First-principles data

CrCo3P2 [P21/m]; r²SCAN; volumetric mass density: 7.27 g/cc; energy above the convex hull of competing phases: -8 meV atom⁻¹; energy of cohesion: 4.59 eV/atom; total density of states (TDOS) at EF: 0.14 per eV per atom
Th2Fe2In [Immm]; r²SCAN; cell volume per atom: 23 Å³/atom
FeCo2Si5 [C2/m], spin-unpolarized; r²SCAN; computed bandgap energy: 0.0 eV
FeSc2Al2O6N [P63mc]; r2SCAN+U; cell volume per atom: 11 Å³/atom
Sr4CaO5 [I4/m]; r²SCAN; K0: 97 GPa
akimotoite (MgSiO3); PBEsol; K0: 200 GPa; vs experimental value: bulk modulus = 212 GPa (ilmenite structure, 298 K, adiabatic)
Mn2VS4 [P-1]; HSE06+D3; magnetization M: 0.0 μ_B/atom
CrGa (102) [Pnma]; r²SCAN; work function: 4.4 eV